First-principles data

| Crystal | Space group | Case | Theory | Remark | Result |
|---|---|---|---|---|---|
| In₄BeSe₇ | C2, no. 5 | - | r²SCAN | - | magnetization M 0.00 Bohr magnetons per atom |
| AlGaScN₃ | Cc, no. 9 | - | r²SCAN | - | hydrostatic charge constant (dh) 3.6 pC/N; max. piezoelectric shear coefficient d_shear 16.2 pC/N; max. thickness-shear k² 15.0 % |
| Zn₂CdMgSe₄ | I4̄2m, no. 121 | - | HSE | - | theoretical VBM–CBM gap 2.43 eV |
| Zr5Al3 | I4/mcm | - | r²SCAN | the magnetic order is undecided | maximum on-site magnetic moment 0.36 μ_B; magnetization 0.18 T; absolute DOS spin polarization at EF 31 %; energy by which FM order is favored over the best competing order 0.0 meV per magnetic atom |
| Nb6V3O11 | C2/m | - | r2SCAN+U | - | ΔHf -2.44 eV atom⁻¹ |
| Ca₁₀Cr₄O₂₅P₂ | P1, no. 1 | - | r2SCAN+U | - | mean atomic volume 13.4 Å³ per atom |
| LuCo2Si2 | I4/mmm | - | r²SCAN | - | ΔHf -0.75 eV atom⁻¹ |
| IrOsRe₂ | P6̄m2, no. 187 | - | r²SCAN | - | R(58.4 nm) from TDDFT 44.9 %; R(30.4 nm) from TDDFT 0.96 %; attenuation length at a wavelength of 58.4 nm from time-dependent DFT 3.6 nm; attenuation length at a wavelength of 30.4 nm from time-dependent DFT 22.3 nm |
| MnCd₃O₄ | Pmn2₁, no. 31 | - | r2SCAN+U | - | G-modulus 18 GPa; modulus of elasticity in tension 51 GPa |
| C14 Be₂W | - | (112̄0) surface plane | r²SCAN | - | electron work function 4.89 eV |
| TaHf₄N₅ | I4/m, no. 87 | - | r²SCAN | - | mean atomic volume 11.4 Å³ per atom |
| SnGeS2 | P21/m | - | AMSET without the carriers' screening of phonons (r2SCAN's bands fitted to HSE06's, with spin-orbit coupling) | - | POP share of the total electron scattering rate at 600 K (pure crystal) 97 %; best-to-worst-axis S²σ ratio at 600 K from AMSET, at the electron concentration that maximizes the best-axis S²σ 2.6; AMSET power factor at 600 K and optimal electron doping along the most favourable axis 36.9 μW/(cm K²); electrical conductivity at an electron concentration of 10¹⁹ cm⁻³ and 600 K (AMSET) 78 S/cm; AMSET-calculated mobility at 600 K for an electron concentration of 10¹⁹ cm⁻³ 49 cm²/(V s) |